Relaxed structures from a DFT study of a neutral Sb atom on N's site in H-covered AlN(0001); H on three top atoms in four

They can include metastable forms, forms that only their symmetry keeps from distorting, and reference structures, such as a clean host or a free molecule. Many lattices were held, and may come from another functional. Learned potentials proposed many of the starting structures, and made any amorphous part.

A slab (60 Al, 3 B, 9 F, 18 H, 59 N and 1 Sb atoms), relaxed in r2SCAN+rVV10 with the first 45 atoms held:
150
Lattice="10.7519 0 0 -5.3759 9.3114 0 0 0 27.5" pbc="T T F"
F 0.502 0.077 6
F 2.504 1.078 6
F 7.746 1.948 6
F 5.878 3.181 6
F 7.88 4.182 6
F 2.37 5.052 6
F 0.502 6.285 6
F 2.504 7.286 6
F -3.006 8.156 6
B 1.792 0 6.457
B 7.168 3.104 6.457
B 1.792 6.208 6.457
H 7.168 0 6.987
H -0.896 1.552 6.987
H 4.48 1.552 6.987
H 1.792 3.104 6.987
H -0.896 4.656 6.987
H 4.48 4.656 6.987
H -3.584 6.208 6.987
H -0.896 7.76 6.987
H 4.48 7.76 6.987
N 1.792 0 7.997
N 7.168 0 7.997
N -0.896 1.552 7.997
N 4.48 1.552 7.997
N 1.792 3.104 7.997
N 7.168 3.104 7.997
N -0.896 4.656 7.997
N 4.48 4.656 7.997
N -3.584 6.208 7.997
N 1.792 6.208 7.997
N -0.896 7.76 7.997
N 4.48 7.76 7.997
Al 3.584 0 8.585
Al 8.96 0 8.585
Al 0.896 1.552 8.585
Al 6.272 1.552 8.585
Al -1.792 3.104 8.585
Al 3.584 3.104 8.585
Al 0.896 4.656 8.585
Al 6.272 4.656 8.585
Al -1.792 6.208 8.585
Al 3.584 6.208 8.585
Al -4.48 7.76 8.585
Al 0.896 7.76 8.585
N 3.591 0 10.477
N 8.961 0 10.461
N 6.266 1.543 10.476
N 0.891 1.558 10.469
N -1.781 3.102 10.469
N 3.583 3.101 10.469
N 0.892 4.65 10.468
N 6.269 4.664 10.47
N -1.79 6.208 10.461
N 3.588 6.21 10.469
N 0.891 7.765 10.469
N 6.267 7.755 10.468
Al 1.787 0.001 11.078
Al 4.479 1.548 11.1
Al -0.894 1.55 11.099
Al 1.782 3.105 11.091
Al 7.174 3.104 11.067
Al -0.894 4.654 11.094
Al 4.478 4.662 11.085
Al -3.582 6.214 11.09
Al 1.788 6.207 11.082
Al -0.893 7.757 11.095
Al 4.48 7.759 11.094
Al 1.795 9.305 11.091
N 7.176 3.101 12.95
N 1.787 0 12.966
N -0.89 1.543 12.978
N 4.476 1.548 13.003
N 1.781 3.108 12.967
N -0.897 4.655 12.969
N 4.473 4.661 12.96
N -3.576 6.218 12.962
N 1.782 6.209 12.969
N -0.894 7.754 12.975
N 4.479 7.76 12.969
N 1.803 9.303 12.967
Al 6.303 1.545 13.55
Al 0.9 1.554 13.607
Al -1.781 3.1 13.586
Al 3.562 3.126 13.555
Al 0.887 4.659 13.605
Al 6.278 4.662 13.55
Al -1.789 6.201 13.6
Al 3.573 6.217 13.586
Al 0.898 7.763 13.608
Al 6.266 7.759 13.596
Al -1.811 9.282 13.572
Al 3.59 9.304 13.61
N 6.28 1.541 15.446
N 3.572 3.104 15.449
N 6.277 4.663 15.405
N 0.92 1.561 15.486
N 8.967 3.087 15.458
N 0.885 4.654 15.484
N -1.784 6.203 15.473
N 3.565 6.206 15.458
N 0.892 7.784 15.487
N 6.265 7.764 15.47
N -1.8 9.298 15.486
N 3.588 9.3 15.486
Al 4.483 1.554 15.767
Al 7.162 3.119 16.034
Al 4.497 4.658 16.033
Al -0.876 1.536 16.101
Al -0.91 4.641 16.12
Al 1.768 6.216 16.101
Al 7.167 6.205 16.085
Al -0.89 7.739 16.126
Al 4.475 7.739 16.12
Al -3.605 9.306 16.126
Al 7.185 0.007 16.156
Al 1.791 3.122 16.155
N 7.159 3.133 17.856
N 4.51 4.663 17.856
N 7.162 6.197 17.933
N 7.219 0.036 18.026
N -0.843 1.518 17.963
N 1.798 3.166 18.025
N -0.953 4.604 18.007
N 1.736 6.236 17.963
N -0.907 7.737 17.994
N 4.464 7.684 18.007
N -3.599 9.291 17.994
Al 8.921 3.014 18.497
Al 3.526 6.13 18.496
Al 6.267 4.647 18.554
Al 0.933 1.575 18.684
Al 0.823 4.696 18.688
Al -1.839 6.163 18.661
Al 6.257 7.697 18.661
Al 0.897 7.803 18.685
Al -1.893 9.137 18.679
Al 3.657 9.268 18.687
Al 6.729 1.636 18.898
Al 3.429 3.542 18.897
H 8.166 2.175 19.866
H 3.177 5.056 19.865
H 6.221 4.565 20.148
H -1.867 6.264 20.243
H -4.391 7.724 20.243
H 0.912 1.587 20.269
Sb 4.498 1.583 20.256
H 0.726 4.654 20.267
H 0.918 7.791 20.269
H 3.668 9.165 20.267

A slab (60 Al, 3 B, 9 F, 18 H, 59 N and 1 Sb atoms), relaxed in r2SCAN+rVV10 with the first 45 atoms held:
150
Lattice="10.7519 0 0 -5.3759 9.3114 0 0 0 27.5" pbc="T T F"
F 0.502 0.077 6
F 2.504 1.078 6
F 7.746 1.948 6
F 5.878 3.181 6
F 7.88 4.182 6
F 2.37 5.052 6
F 0.502 6.285 6
F 2.504 7.286 6
F -3.006 8.156 6
B 1.792 0 6.457
B 7.168 3.104 6.457
B 1.792 6.208 6.457
H 7.168 0 6.987
H -0.896 1.552 6.987
H 4.48 1.552 6.987
H 1.792 3.104 6.987
H -0.896 4.656 6.987
H 4.48 4.656 6.987
H -3.584 6.208 6.987
H -0.896 7.76 6.987
H 4.48 7.76 6.987
N 1.792 0 7.997
N 7.168 0 7.997
N -0.896 1.552 7.997
N 4.48 1.552 7.997
N 1.792 3.104 7.997
N 7.168 3.104 7.997
N -0.896 4.656 7.997
N 4.48 4.656 7.997
N -3.584 6.208 7.997
N 1.792 6.208 7.997
N -0.896 7.76 7.997
N 4.48 7.76 7.997
Al 3.584 0 8.585
Al 8.96 0 8.585
Al 0.896 1.552 8.585
Al 6.272 1.552 8.585
Al -1.792 3.104 8.585
Al 3.584 3.104 8.585
Al 0.896 4.656 8.585
Al 6.272 4.656 8.585
Al -1.792 6.208 8.585
Al 3.584 6.208 8.585
Al -4.48 7.76 8.585
Al 0.896 7.76 8.585
N 3.591 -0.001 10.469
N 6.267 1.543 10.467
N 0.896 1.557 10.475
N -1.785 3.105 10.471
N 3.584 3.103 10.469
N 0.894 4.647 10.474
N 6.267 4.664 10.469
N -1.792 6.212 10.463
N 3.593 6.209 10.47
N 0.889 7.768 10.468
N 6.269 7.753 10.468
N 3.584 9.309 10.462
Al 4.482 1.544 11.093
Al 9.856 1.549 11.085
Al 1.792 3.102 11.097
Al 7.161 3.103 11.071
Al -0.899 4.661 11.087
Al 4.482 4.661 11.094
Al -3.586 6.209 11.095
Al 1.792 6.216 11.068
Al -0.896 7.766 11.102
Al 4.486 7.757 11.096
Al -3.58 9.304 11.078
Al 1.789 9.31 11.095
N 1.788 6.221 12.949
N 4.481 1.545 12.97
N 9.857 1.544 12.959
N 1.796 3.101 12.995
N 7.156 3.101 12.952
N -0.9 4.67 12.964
N 4.479 4.658 12.975
N -3.581 6.209 12.971
N -0.899 7.77 12.983
N 4.488 7.757 12.973
N -3.58 9.299 12.967
N 1.795 9.31 12.97
Al 8.951 3.103 13.546
Al 0.892 4.683 13.546
Al 3.579 0.007 13.623
Al 0.891 1.522 13.56
Al 6.272 1.546 13.595
Al 3.612 3.096 13.57
Al 6.279 4.659 13.588
Al -1.798 6.223 13.6
Al 3.572 6.215 13.586
Al -4.473 7.752 13.612
Al 0.894 7.765 13.602
Al 3.583 9.302 13.588
N 8.956 3.104 15.401
N 0.904 4.664 15.442
N 3.567 0.029 15.509
N 0.904 1.538 15.46
N 6.266 1.54 15.47
N 3.593 3.094 15.47
N 6.272 4.659 15.466
N -1.792 6.227 15.477
N 3.55 6.212 15.455
N -4.466 7.744 15.498
N 0.892 7.766 15.479
N 3.6 9.302 15.457
Al 1.792 3.103 15.796
Al -0.904 1.568 16.041
Al -0.902 4.645 16.026
Al 7.176 3.09 16.061
Al 4.464 4.676 16.059
Al -3.573 6.191 16.137
Al 1.771 6.22 16.143
Al 4.482 7.736 16.094
Al -0.896 7.792 16.117
Al 1.811 9.31 16.102
Al 4.496 1.557 16.172
Al -3.595 9.3 16.173
N -0.907 4.635 17.845
N -0.913 1.584 17.87
N 7.196 3.082 17.913
N 4.465 4.701 17.885
N 1.729 6.234 18.012
N 4.486 7.705 17.957
N -0.904 7.821 17.981
N -3.635 9.268 18.049
N 1.879 9.309 17.978
N 4.542 1.575 18.053
N -3.536 6.124 18.075
Al -1.774 3.12 18.547
Al 6.236 4.557 18.505
Al -1.688 6.204 18.515
Al 3.684 9.303 18.492
Al 3.538 6.186 18.631
Al 3.559 0.044 18.711
Al 6.377 1.532 18.674
Al 6.258 7.667 18.712
Al 0.9 7.837 18.678
Al 0.614 1.213 18.901
Al 4.022 3.182 18.905
Al 0.613 4.99 18.887
H 10.175 0.221 19.865
H 5.494 3.702 19.864
H -0.593 5.962 19.87
H -1.752 3.211 20.143
H 3.63 6.119 20.219
H 6.518 1.472 20.251
Sb 1.782 3.113 20.254
H 6.324 7.553 20.294
H 1.022 7.873 20.257
H -1.829 9.3 20.296

A slab (60 Al, 3 B, 9 F, 18 H, 59 N and 1 Sb atoms), relaxed in r2SCAN+rVV10 with the first 45 atoms held:
150
Lattice="10.7519 0 0 -5.3759 9.3114 0 0 0 27.5" pbc="T T F"
F 0.502 0.077 6
F 2.504 1.078 6
F 7.746 1.948 6
F 5.878 3.181 6
F 7.88 4.182 6
F 2.37 5.052 6
F 0.502 6.285 6
F 2.504 7.286 6
F -3.006 8.156 6
B 1.792 0 6.457
B 7.168 3.104 6.457
B 1.792 6.208 6.457
H 7.168 0 6.987
H -0.896 1.552 6.987
H 4.48 1.552 6.987
H 1.792 3.104 6.987
H -0.896 4.656 6.987
H 4.48 4.656 6.987
H -3.584 6.208 6.987
H -0.896 7.76 6.987
H 4.48 7.76 6.987
N 1.792 0 7.997
N 7.168 0 7.997
N -0.896 1.552 7.997
N 4.48 1.552 7.997
N 1.792 3.104 7.997
N 7.168 3.104 7.997
N -0.896 4.656 7.997
N 4.48 4.656 7.997
N -3.584 6.208 7.997
N 1.792 6.208 7.997
N -0.896 7.76 7.997
N 4.48 7.76 7.997
Al 3.584 0 8.585
Al 8.96 0 8.585
Al 0.896 1.552 8.585
Al 6.272 1.552 8.585
Al -1.792 3.104 8.585
Al 3.584 3.104 8.585
Al 0.896 4.656 8.585
Al 6.272 4.656 8.585
Al -1.792 6.208 8.585
Al 3.584 6.208 8.585
Al -4.48 7.76 8.585
Al 0.896 7.76 8.585
N 8.962 0 10.474
N 0.876 1.54 10.459
N 6.292 1.542 10.458
N -1.785 3.104 10.481
N 3.583 3.104 10.492
N 0.877 4.668 10.459
N 6.292 4.665 10.458
N -1.79 6.207 10.473
N 3.582 6.23 10.457
N 0.892 7.763 10.482
N 6.269 7.756 10.482
N -1.794 9.289 10.457
Al 4.511 1.496 11.032
Al 1.727 3.104 11.035
Al 4.511 4.712 11.032
Al 1.793 0.002 11.1
Al 9.848 1.554 11.115
Al 7.17 3.104 11.096
Al -0.903 4.654 11.115
Al -3.581 6.216 11.107
Al 1.793 6.206 11.1
Al -0.893 7.755 11.113
Al 4.484 7.763 11.113
Al 1.796 9.303 11.107
N 4.517 1.485 12.876
N 1.715 3.104 12.879
N 4.517 4.723 12.876
N 1.804 0.023 13.008
N 9.84 1.558 13.003
N 7.151 3.104 13.003
N -0.911 4.65 13.003
N -3.579 6.226 12.988
N 1.805 6.185 13.008
N -0.889 7.755 12.999
N 4.488 7.765 13
N 1.797 9.294 12.988
Al 3.585 3.104 13.134
Al 3.601 0.005 13.639
Al 6.266 1.531 13.612
Al 0.886 1.57 13.633
Al 8.941 3.104 13.64
Al 0.887 4.638 13.633
Al 6.265 4.677 13.611
Al -1.795 6.211 13.609
Al 3.602 6.203 13.64
Al 0.906 7.742 13.622
Al -4.47 7.777 13.622
Al 3.581 9.309 13.609
N 0.771 1.519 15.535
N 6.37 1.46 15.501
Sb 3.562 3.104 15.522
N 0.771 4.689 15.535
N 6.37 4.749 15.501
N -1.797 6.215 15.484
N 0.915 7.72 15.513
N -4.461 7.799 15.514
N 3.58 9.305 15.485
N 8.917 3.104 15.563
N 3.612 6.321 15.56
N -1.764 9.198 15.559
Al 9.771 1.508 16.141
Al 7.085 3.104 16.123
Al -0.981 4.701 16.14
Al -0.861 7.669 16.135
Al 4.515 7.851 16.136
Al 1.789 0.04 16.157
Al 1.789 6.169 16.157
Al -3.527 6.28 16.153
Al 1.849 9.239 16.153
Al 4.721 1.215 16.335
Al 4.721 4.993 16.336
Al 1.357 3.104 16.387
N 7.099 3.104 18.015
N -3.594 6.224 18.015
N -0.898 7.718 18.026
N 4.478 7.801 18.028
N 1.782 9.295 18.015
N 1.77 0.012 18.073
N 9.812 1.544 18.053
N -0.939 4.665 18.052
N 1.77 6.197 18.073
N 4.518 1.453 18.215
N 1.662 3.104 18.216
N 4.518 4.755 18.215
Al 8.901 3.104 18.308
Al 3.556 6.277 18.453
Al -1.82 9.242 18.453
Al 3.546 3.104 18.727
Al 6.261 7.741 18.737
Al 0.884 7.779 18.737
Al 0.835 1.529 18.849
Al 6.329 1.519 18.819
Al 0.835 4.679 18.849
Al 6.329 4.69 18.819
Al -1.838 6.211 18.75
Al 3.537 9.308 18.752
H 3.58 3.104 20.315
H -1.834 6.314 20.326
H 6.226 7.677 20.318
H 0.847 7.842 20.317
H 3.542 9.203 20.328
H 0.756 1.385 20.419
H 6.566 1.585 20.377
H 6.566 4.623 20.378
H 0.757 4.822 20.418

A slab (60 Al, 3 B, 9 F, 18 H, 59 N and 1 Sb atoms), relaxed in r2SCAN+rVV10 with the first 45 atoms held:
150
Lattice="10.7519 0 0 -5.3759 9.3114 0 0 0 27.5" pbc="T T F"
F 0.502 0.077 6
F 2.504 1.078 6
F 7.746 1.948 6
F 5.878 3.181 6
F 7.88 4.182 6
F 2.37 5.052 6
F 0.502 6.285 6
F 2.504 7.286 6
F -3.006 8.156 6
B 1.792 0 6.457
B 7.168 3.104 6.457
B 1.792 6.208 6.457
H 7.168 0 6.987
H -0.896 1.552 6.987
H 4.48 1.552 6.987
H 1.792 3.104 6.987
H -0.896 4.656 6.987
H 4.48 4.656 6.987
H -3.584 6.208 6.987
H -0.896 7.76 6.987
H 4.48 7.76 6.987
N 1.792 0 7.997
N 7.168 0 7.997
N -0.896 1.552 7.997
N 4.48 1.552 7.997
N 1.792 3.104 7.997
N 7.168 3.104 7.997
N -0.896 4.656 7.997
N 4.48 4.656 7.997
N -3.584 6.208 7.997
N 1.792 6.208 7.997
N -0.896 7.76 7.997
N 4.48 7.76 7.997
Al 3.584 0 8.585
Al 8.96 0 8.585
Al 0.896 1.552 8.585
Al 6.272 1.552 8.585
Al -1.792 3.104 8.585
Al 3.584 3.104 8.585
Al 0.896 4.656 8.585
Al 6.272 4.656 8.585
Al -1.792 6.208 8.585
Al 3.584 6.208 8.585
Al -4.48 7.76 8.585
Al 0.896 7.76 8.585
N 3.575 3.126 10.45
N 3.591 0 10.507
N 8.959 0 10.475
N 6.292 1.549 10.456
N 0.876 1.578 10.456
N -1.785 3.104 10.478
N 0.893 4.648 10.482
N 6.268 4.663 10.482
N -1.801 6.186 10.45
N 3.591 6.208 10.478
N 6.253 7.734 10.456
N 0.916 7.763 10.456
Al 1.725 0 11.011
Al 4.514 1.609 11.032
Al -0.862 7.703 11.032
Al 7.164 0 11.115
Al 9.847 1.556 11.112
Al 1.79 3.102 11.115
Al 7.174 3.111 11.094
Al -0.892 4.646 11.112
Al 4.483 4.666 11.113
Al -3.586 6.209 11.115
Al 1.798 6.201 11.094
Al 4.472 7.756 11.112
N 1.715 0 12.866
N 4.514 1.617 12.878
N -0.862 7.695 12.878
N 7.141 0 13.008
N 9.841 1.548 12.997
N 1.804 3.081 13.008
N 7.171 3.117 12.987
N -0.889 4.647 12.997
N 4.486 4.665 12.997
N -3.571 6.23 13.008
N 1.795 6.195 12.987
N 4.465 7.763 12.997
Al 3.579 0 13.087
Al 8.936 0 13.623
Al 0.886 1.533 13.63
Al 6.261 1.571 13.63
Al 3.602 3.103 13.635
Al 8.957 3.104 13.614
Al 0.906 4.639 13.619
Al 6.282 4.673 13.619
Al -1.774 6.208 13.635
Al 3.581 6.208 13.614
Al 0.885 7.741 13.63
Al -4.49 7.778 13.63
Sb 3.582 0 15.49
N 8.911 0 15.508
N 0.78 1.579 15.525
N 6.351 1.637 15.525
N 8.957 3.104 15.51
N 3.614 3.216 15.528
N 0.917 4.616 15.506
N 6.293 4.696 15.506
N -1.762 6.096 15.528
N 3.581 6.208 15.51
N 0.975 7.675 15.525
N 6.157 7.732 15.525
Al 9.773 1.55 16.127
Al 7.204 3.175 16.128
Al -0.856 4.587 16.127
Al 4.52 4.725 16.128
Al 1.828 6.137 16.128
Al 4.397 7.762 16.128
Al 7.122 0 16.179
Al 1.81 3.067 16.18
Al -3.566 6.245 16.18
Al 1.353 0 16.374
Al 4.697 1.931 16.373
Al -0.679 7.381 16.373
N 7.139 0 18.045
N 9.834 1.542 18.025
N 1.801 3.082 18.045
N 7.166 3.126 18.026
N -0.879 4.644 18.025
N 4.496 4.668 18.026
N -3.574 6.229 18.045
N 1.79 6.186 18.026
N 4.458 7.77 18.026
N 1.69 0 18.231
Al 3.581 0 18.175
N 4.527 1.638 18.231
N -0.85 7.674 18.23
Al 8.958 3.104 18.367
Al 3.582 6.208 18.368
Al 8.922 0 18.736
Al 0.91 4.627 18.738
Al 6.286 4.685 18.738
Al 0.857 1.61 18.833
Al 6.337 1.555 18.833
Al 3.55 3.165 18.832
Al -1.826 6.147 18.832
Al 6.233 7.702 18.833
Al 0.96 7.756 18.833
H 6.234 4.596 20.312
H 0.86 4.715 20.313
H 3.649 9.309 20.31
H 6.554 1.582 20.396
H 0.721 1.786 20.396
H 3.464 3.367 20.395
H -1.91 5.942 20.395
H 6.101 7.529 20.397
H 1.178 7.728 20.396

A slab (60 Al, 3 B, 9 F, 18 H, 59 N and 1 Sb atoms), relaxed in r2SCAN+rVV10 with the first 45 atoms held:
150
Lattice="10.7519 0 0 -5.3759 9.3114 0 0 0 27.5" pbc="T T F"
F 0.502 0.077 6
F 2.504 1.078 6
F 7.746 1.948 6
F 5.878 3.181 6
F 7.88 4.182 6
F 2.37 5.052 6
F 0.502 6.285 6
F 2.504 7.286 6
F -3.006 8.156 6
B 1.792 0 6.457
B 7.168 3.104 6.457
B 1.792 6.208 6.457
H 7.168 0 6.987
H -0.896 1.552 6.987
H 4.48 1.552 6.987
H 1.792 3.104 6.987
H -0.896 4.656 6.987
H 4.48 4.656 6.987
H -3.584 6.208 6.987
H -0.896 7.76 6.987
H 4.48 7.76 6.987
N 1.792 0 7.997
N 7.168 0 7.997
N -0.896 1.552 7.997
N 4.48 1.552 7.997
N 1.792 3.104 7.997
N 7.168 3.104 7.997
N -0.896 4.656 7.997
N 4.48 4.656 7.997
N -3.584 6.208 7.997
N 1.792 6.208 7.997
N -0.896 7.76 7.997
N 4.48 7.76 7.997
Al 3.584 0 8.585
Al 8.96 0 8.585
Al 0.896 1.552 8.585
Al 6.272 1.552 8.585
Al -1.792 3.104 8.585
Al 3.584 3.104 8.585
Al 0.896 4.656 8.585
Al 6.272 4.656 8.585
Al -1.792 6.208 8.585
Al 3.584 6.208 8.585
Al -4.48 7.76 8.585
Al 0.896 7.76 8.585
N 6.324 1.544 10.42
N 3.558 3.152 10.414
N -1.812 9.258 10.417
N 8.974 0.004 10.477
N 0.913 1.555 10.504
N -1.771 3.098 10.482
N 6.259 4.644 10.502
N 0.891 4.662 10.484
N -1.801 6.198 10.48
N 3.582 6.216 10.483
N 6.267 7.74 10.486
N 0.881 7.78 10.504
Al 4.479 1.546 10.754
Al 7.182 0.005 11.13
Al -0.88 1.554 11.126
Al 1.789 3.119 11.13
Al 7.187 3.097 11.114
Al -0.894 4.652 11.108
Al 4.468 4.669 11.133
Al 1.787 6.22 11.107
Al 7.159 6.193 11.124
Al -0.911 7.752 11.141
Al 4.481 7.756 11.108
Al -3.581 9.292 11.121
N -0.86 1.554 13.027
N 7.297 3.146 13.022
N 1.693 3.193 13.025
N -0.897 4.653 12.996
N 4.453 4.788 13.032
N 1.777 6.24 13.018
N 7.15 6.172 13.022
N -0.928 7.632 13.044
N 4.478 7.758 12.996
N -3.676 9.22 13.035
N 1.921 9.269 13.024
Sb 4.468 1.535 13.104
Al 0.836 4.727 13.642
Al -1.825 6.114 13.646
Al 6.21 7.686 13.642
Al 3.676 9.293 13.647
Al 0.938 1.553 13.651
Al -1.701 3.123 13.659
Al 6.254 4.62 13.655
Al 3.554 6.297 13.659
Al 0.88 7.794 13.652
Al 6.715 1.552 13.818
Al 3.361 3.487 13.823
Al -2.019 8.919 13.881
N 8.983 0.001 15.537
N 0.909 1.559 15.544
N 6.268 4.646 15.55
N 0.887 4.677 15.534
N -1.801 6.187 15.537
N 6.26 7.741 15.534
N 0.898 7.773 15.544
N -1.77 3.111 15.575
N 3.58 6.23 15.575
N 6.388 1.557 15.653
N 3.531 3.206 15.656
N -1.845 9.219 15.761
Al 4.506 1.596 16.075
Al -0.877 1.538 16.17
Al 7.178 3.137 16.23
Al -0.88 4.675 16.181
Al 4.506 4.68 16.229
Al 1.772 6.217 16.171
Al 7.165 6.202 16.204
Al -0.855 7.671 16.229
Al 4.49 7.782 16.18
Al -3.681 9.302 16.229
Al 1.755 3.122 16.252
Al 1.827 9.289 16.251
N 4.495 1.577 17.988
N 1.751 0.007 18.107
N -0.892 1.547 18.063
N 1.77 3.104 18.096
N 7.176 3.128 18.114
N -0.883 4.668 18.07
N 4.499 4.675 18.113
N -3.577 6.217 18.06
N 1.787 6.207 18.063
N -0.868 7.727 18.106
N 4.486 7.776 18.07
N 1.804 9.293 18.095
Al 3.587 0.003 18.197
Al -1.776 3.109 18.392
Al 3.582 6.223 18.392
Al 6.266 1.533 18.748
Al 3.572 3.089 18.747
Al 8.948 0.007 18.789
Al 0.893 1.574 18.816
Al 0.909 4.649 18.79
Al 6.295 4.694 18.819
Al -1.812 6.204 18.795
Al 6.281 7.739 18.796
Al 0.918 7.767 18.816
H 6.211 1.529 20.328
H 3.597 3.039 20.327
H 8.997 0.02 20.366
H 0.815 1.589 20.392
H 0.896 4.697 20.368
H 6.297 4.698 20.396
H -1.826 6.147 20.372
H 0.97 7.709 20.392
H 6.239 7.699 20.373

A slab (60 Al, 3 B, 9 F, 18 H, 59 N and 1 Sb atoms), relaxed in r2SCAN+rVV10 with the first 45 atoms held:
150
Lattice="10.7519 0 0 -5.3759 9.3114 0 0 0 27.5" pbc="T T F"
F 0.502 0.077 6
F 2.504 1.078 6
F 7.746 1.948 6
F 5.878 3.181 6
F 7.88 4.182 6
F 2.37 5.052 6
F 0.502 6.285 6
F 2.504 7.286 6
F -3.006 8.156 6
B 1.792 0 6.457
B 7.168 3.104 6.457
B 1.792 6.208 6.457
H 7.168 0 6.987
H -0.896 1.552 6.987
H 4.48 1.552 6.987
H 1.792 3.104 6.987
H -0.896 4.656 6.987
H 4.48 4.656 6.987
H -3.584 6.208 6.987
H -0.896 7.76 6.987
H 4.48 7.76 6.987
N 1.792 0 7.997
N 7.168 0 7.997
N -0.896 1.552 7.997
N 4.48 1.552 7.997
N 1.792 3.104 7.997
N 7.168 3.104 7.997
N -0.896 4.656 7.997
N 4.48 4.656 7.997
N -3.584 6.208 7.997
N 1.792 6.208 7.997
N -0.896 7.76 7.997
N 4.48 7.76 7.997
Al 3.584 0 8.585
Al 8.96 0 8.585
Al 0.896 1.552 8.585
Al 6.272 1.552 8.585
Al -1.792 3.104 8.585
Al 3.584 3.104 8.585
Al 0.896 4.656 8.585
Al 6.272 4.656 8.585
Al -1.792 6.208 8.585
Al 3.584 6.208 8.585
Al -4.48 7.76 8.585
Al 0.896 7.76 8.585
N 0.86 1.509 10.418
N 3.641 3.104 10.411
N 0.86 4.699 10.418
N 3.58 0.017 10.502
N 6.279 1.551 10.486
N -1.768 3.104 10.502
N 6.279 4.657 10.486
N -1.795 6.221 10.479
N 3.58 6.191 10.502
N 6.256 7.746 10.486
N 0.879 7.774 10.486
N 3.581 9.298 10.479
Al 1.789 3.104 10.749
Al 7.165 0 11.105
Al 9.853 1.539 11.135
Al 4.493 1.557 11.135
Al 7.183 3.104 11.109
Al -0.898 4.669 11.135
Al 4.493 4.652 11.135
Al 1.778 6.218 11.116
Al 7.165 6.208 11.106
Al 4.471 7.743 11.128
Al -0.905 7.776 11.128
Al -3.598 9.303 11.116
N 7.169 0.001 12.99
N 4.604 1.508 13.037
N 9.753 1.466 13.035
N 7.209 3.104 13.023
N -0.999 4.743 13.036
N 4.604 4.701 13.036
N -3.583 6.208 12.99
N 1.768 6.339 13.026
N 4.458 7.725 13.032
N -0.918 7.795 13.032
N -3.608 9.182 13.026
Sb 1.794 3.105 13.095
Al 6.365 1.533 13.643
Al 6.365 4.676 13.642
Al -1.857 6.278 13.648
Al 6.244 7.671 13.643
Al 0.868 7.85 13.642
Al 3.519 9.243 13.647
Al 3.56 0.037 13.673
Al -1.752 3.104 13.673
Al 3.561 6.172 13.673
Al 0.676 1.17 13.828
Al 4.026 3.105 13.834
Al 0.676 5.039 13.828
N 6.294 1.549 15.536
N 6.294 4.661 15.536
N -1.808 6.226 15.538
N 6.264 7.74 15.536
N 0.888 7.782 15.535
N 3.569 9.296 15.538
N 3.574 0.016 15.595
N -1.776 3.105 15.594
N 3.575 6.194 15.594
N 0.842 1.459 15.669
N 3.692 3.105 15.673
N 0.841 4.751 15.669
Al 1.792 3.105 16.138
Al 7.168 0.001 16.205
Al 4.531 1.545 16.234
Al 9.824 1.513 16.234
Al 7.154 3.105 16.163
Al -0.928 4.697 16.233
Al 4.531 4.664 16.234
Al -3.585 6.209 16.205
Al 1.772 6.256 16.234
Al -0.889 7.749 16.162
Al 4.486 7.772 16.163
Al -3.604 9.265 16.234
N 1.791 3.105 18.018
N 7.167 0.001 18.059
N 4.499 1.538 18.121
N 9.832 1.544 18.121
N 7.146 3.105 18.052
N -0.92 4.667 18.12
N 4.499 4.673 18.121
N -3.585 6.209 18.059
N 1.795 6.234 18.121
N -0.886 7.743 18.052
N 4.49 7.779 18.052
N -3.581 9.288 18.121
Al 8.936 3.105 18.406
Al 3.595 6.229 18.406
Al -1.781 9.293 18.406
Al 6.3 1.536 18.79
Al 0.91 1.579 18.762
Al 3.554 3.106 18.76
Al 0.91 4.632 18.761
Al 6.3 4.674 18.79
Al -1.822 6.226 18.788
Al 6.272 7.727 18.79
Al 0.895 7.794 18.79
Al 3.554 9.296 18.789
H 0.914 1.587 20.343
H 3.543 3.105 20.341
H 0.914 4.623 20.342
H 6.385 1.578 20.367
H 6.385 4.631 20.366
H -1.827 6.319 20.365
H 6.194 7.676 20.367
H 0.816 7.845 20.367
H 3.549 9.202 20.366
